r²SCAN gives S1 Se1 Sn3 Te1 [#12] (C2-type order, 57% pairs of dissimilar atoms) (remark: doubtful: the cell's symmetry or starting geometry may have kept it from a lower structure) a ΔEf of -0.34 eV atom⁻¹.
r2SCAN+D3(BJ) gives Sn2 Te6 Ti1 [#148] (R3-type order, 67% pairs of dissimilar atoms) a ΔEf of -0.33 eV atom⁻¹.
LDA predicts that Ga1 In1 N3 Y1 [#44] (remark: doubtful: it includes the strain energy of another functional's geometry) has a ΔEf of -0.73 eV atom⁻¹.
PET-OMat-S (machine-learned potential) predicts that LaCuSTe [R-3m] has a ΔEf of -1.23 eV atom⁻¹.
r2SCAN+rVV10 predicts that O6 Pb3 Sn1 [#146] has a ΔEf of -1.42 eV atom⁻¹.
r²SCAN gives Co3 Fe2 In1 [#12] (remark: doubtful: it includes the strain energy of another functional's geometry) a ΔEf of 0.07 eV atom⁻¹.
PET-MAD-S 1.6 (machine-learned potential) gives Au1 La1 Pb2 Pt1 [#129] a ΔEf of -0.54 eV atom⁻¹.
GGA-PBEsol predicts that Au1 Cu1 Y4 Zn2 [#25] has a ΔEf of -0.46 eV atom⁻¹.
optB88-vdW predicts that As3 B2 In4 P3 [#156] (remark: doubtful: it includes the strain energy of another functional's geometry) has a ΔEf of 0.12 eV atom⁻¹.
PET-OMat-S (machine-learned potential) gives K2 Se2 Zn1 [#72] a ΔEf of -1.05 eV atom⁻¹.
HSE06+D3(BJ) gives Al1 Sb1 Se4 [#10] (remark: doubtful: it includes the strain energy of another functional's geometry) a ΔEf of -0.43 eV atom⁻¹.
MS1 predicts that Al1 C2 Ru1 Zr4 [#187] has a ΔEf of -0.60 eV atom⁻¹.
LDA predicts that ordered InSe1.25S0.75 [#8] (Cm-type order, 52% pairs of dissimilar atoms) (remark: doubtful: it includes the strain energy of another functional's geometry) has a ΔEf of -0.44 eV atom⁻¹.
PET-OMat-S (machine-learned potential) predicts that MgGeZnSe3 [P3m1] has a ΔEf of -0.60 eV atom⁻¹.
AM05 gives MgIrLi2 [I4/mmm] a ΔEf of 0.00 eV atom⁻¹.
GGA-PBEsol predicts that Mn1 Ni1 Zn6 [#139] has a ΔEf of -0.09 eV atom⁻¹.